Calculated properties

| Compound | Space group | Case | Method | Cleavage energy Ecl [J m-2] |
|---|---|---|---|---|
| Hf3Se6Te2V | Pm, #6 | freestanding sheet, 2-layer stack | rVV10 | 0.4 |